DFT results

formula  symmetry  theory  E_onset (direct absorption, α = 10/μm) [eV]  absorption coefficient at 589 nm from direct transitions [per μm]  ideal solar cell efficiency for a 0.5 μm thick absorber with direct absorption only [%]
HfK2F6  Fm-3m  r²SCAN shifted to the HSE06 gap  9.97  0.00  0.0